Calculated properties

1. diniobium nitride (P-31m), Pt$_{i}$ center: r²SCAN Bader charge of Pt -1.19 e, magnetic moment of Pt 0 μB, relaxation volume 18.3 Å³, shortest Pt-Nb distance 2.45 Å, shortest Pt-N distance 2.66 Å
2. Ti2CN (I41/amd), Pt migration by the vacancy mechanism, an ordered alloy, on Ti's site, paired with a vacancy of Ti: r²SCAN Bader charge of Pt (at the transition state) 0.24 e, magnetic moment of Pt (at the transition state) 0 μB, relaxation volume (at the transition state) 8.5 Å³, shortest Pt-C distance (at the transition state) 2.04 Å, shortest Pt-N distance (at the transition state) 2.15 Å, shortest Pt-Ti distance (at the transition state) 2.49 Å
3. Pt on Pd's site in amorphous Pd80Si20, mean over sites: r²SCAN (remark: a learned potential made the glass) Bader charge of Pt -0.74 e, Bader volume of Pt 18.4 Å³, magnetic moment of Pt 0 μB, distance from Pt to its nearest atom 2.36 Å
4. Pt on Ta's site in amorphous Ir45Ta55, mean over sites: r²SCAN (remark: a learned potential made the glass) Bader charge of Pt -1.21 e, Bader volume of Pt 18.6 Å³, magnetic moment of Pt 0 μB, distance from Pt to its nearest atom 2.66 Å